DFT results

[r²SCAN] rhombohedral LuBiO2 (lutetium bismuth oxide) [R-3m, #166]: ΔH_f = -2.57 eV per atom
[r2SCAN+rVV10] tetragonal Ag2MgSiTe4 [I-42m, #121]: ΔH_f = -0.29 eV per atom
[HSE06+D3] rhombohedral SrPH [R3m, #160]: ΔH_f = -0.90 eV per atom
[r2SCAN+U] tetragonal Mg30MnNbO32 (magnesium manganese niobium oxide) [P4/mmm, #123]: ΔH_f = -2.94 eV per atom